First-principles data

1. monoclinic TlIF₄ (space group C2/c, #15): r²SCAN number of 2p electrons per fluorine atom in filled states 5.5, mean energy of the filled fluorine 2p states measured from the valence band edge -3.69 eV
2. monoclinic TiMo₅ (space group C2/m, #12): r²SCAN number of 3d electrons per titanium atom in filled states 2.8, normalized first moment of the occupied Ti 3d projected density of states about EF -1.80 eV, number of 4d electrons per molybdenum atom in filled states 5.2, normalized first moment of the occupied Mo 4d projected density of states about EF -2.52 eV
3. cubic La₃Sb₅O₁₂ (space group I4̄3m, #217): r²SCAN number of 5d electrons per lanthanum atom in filled states 1.1, mean energy of the filled lanthanum 5d states measured from the valence band edge -3.06 eV, number of 4f electrons per lanthanum atom in filled states 0.2, mean energy of the filled lanthanum 4f states measured from the valence band edge -2.16 eV, number of 5s electrons per antimony atom in filled states 1.5, mean energy of the filled antimony 5s states measured from the valence band edge -5.97 eV
4. orthorhombic NbV₂W₃Mo₆ (space group Cmmm, #65): r²SCAN number of 4d electrons per niobium atom in filled states 4.3, normalized first moment of the occupied Nb 4d projected density of states about EF -2.17 eV, number of 3d electrons per vanadium atom in filled states 3.8, normalized first moment of the occupied V 3d projected density of states about EF -1.52 eV, number of 5d electrons per tungsten atom in filled states 4.9, normalized first moment of the occupied W 5d projected density of states about EF -3.00 eV
5. tetragonal FeCo₂InC (space group P4/mmm, #123): r²SCAN number of 5p electrons per indium atom in filled states 2.5, normalized first moment of the occupied In 5p projected density of states about EF -3.84 eV, number of 2p electrons per carbon atom in filled states 3.5, normalized first moment of the occupied C 2p projected density of states about EF -5.37 eV
6. rhombohedral Hf₃Co₄Zn (space group R3̄m, #166): r²SCAN number of 5d electrons per hafnium atom in filled states 3.3, normalized first moment of the occupied Hf 5d projected density of states about EF -2.49 eV, number of 3d electrons per cobalt atom in filled states 7.9, normalized first moment of the occupied Co 3d projected density of states about EF -1.93 eV, number of 3d electrons per zinc atom in filled states 9.9, normalized first moment of the occupied Zn 3d projected density of states about EF -6.94 eV
7. Rb2KGaBi2 (space group Ibam): r²SCAN+rVV10 number of 4p electrons per gallium atom in filled states 2.0, number of 6s electrons per bismuth atom in filled states 1.7, mean energy of the filled bismuth 6s states measured from the valence band edge -9.98 eV, number of 6p electrons per bismuth atom in filled states 4.1, mean energy of the filled bismuth 6p states measured from the valence band edge -1.10 eV
8. trigonal Sc₆Sn₂O (space group P3̄m1, #164): r²SCAN number of 2p electrons per oxygen atom in filled states 5.0, normalized first moment of the occupied O 2p projected density of states about EF -6.77 eV
9. Ni3AuGa2 (space group P4/mmm): r²SCAN number of 4p electrons per gallium atom in filled states 2.5, normalized first moment of the occupied Ga 4p projected density of states about EF -4.66 eV
10. pakhomovskyite (Co₃(PO₄)₂·8H₂O): r²SCAN+U+rVV10 number of 2p electrons per oxygen atom in filled states 5.1, mean energy of the filled oxygen 2p states measured from the valence band edge -4.57 eV
11. orthorhombic ScCoSi₂ (space group Pnma, #62): r²SCAN number of 3d electrons per scandium atom in filled states 2.1, normalized first moment of the occupied Sc 3d projected density of states about EF -2.75 eV, number of 3d electrons per cobalt atom in filled states 8.1, normalized first moment of the occupied Co 3d projected density of states about EF -2.15 eV, number of 3p electrons per silicon atom in filled states 2.9, normalized first moment of the occupied Si 3p projected density of states about EF -4.21 eV
12. C16H18Cl2N2Pd (space group P-1): r²SCAN+rVV10 number of 2p electrons per carbon atom in filled states 2.9, mean energy of the filled carbon 2p states measured from the valence band edge -4.79 eV, number of 3p electrons per chlorine atom in filled states 5.5, mean energy of the filled chlorine 3p states measured from the valence band edge -1.49 eV